α-cristobalite SiO2(101) with 4.9 single silanols per nm², band of the rock of CH3 bonded to Si (the higher in wavenumber of 2 such; 2 modes per cell) at the reacting site after the step O-H* + SiMe2(NMe2)2 → O-SiMe2(NMe2)* + HNMe2, 1.6 nm² cell by r²SCAN+rVV10 (remark: the product may have lower forms) -> participation of the named motion in the band 70 %